First-principles data

- a-InGaZnO4 cooled at a rate of 270 × 10¹² K/s, O atom (bonded to 2 In and 2 Zn; 2.66 Å from the defect) at interstitial H (charge -1; as a hydroxyl; nearest metals Zn at 2.6 Å, In at 2.7 Å, In at 2.7 Å, In at 2.7 Å and In at 2.9 Å): LAK on r2SCAN geometries (remark: such values missed their lab check; a learned potential made the glass; it may ionize in a larger cell; metals trap two of the electrons, and in HSE06 such forms are almost never as stable as charge +1) ¹⁷O NMR quadrupolar coupling parameter C_Q -0.90 MHz